Simulation summary

## zinc-blende GaP (F-43m), (110) surface, 9.7 Å film
LAK results
ionization potential: 5.75 eV
measured: ionisation energy = 5.98 eV (single crystal, (110) face, 1x1 surface)

## Ba2CdAs2 (Cmc21), (100) surface, 9.1 Å film
HSE06@PBE results
ionization potential: 3.77 eV

## Ga<sub>2</sub>SeS (R3m), two-dimensional crystal, 1 layer
LDA results
remark: doubtful
ionization potential: 6.39 eV

## hafnon (hafnium(IV) silicate), (110) face, 11.7 Å film
PBE0@PBE results
ionization potential: 9.57 eV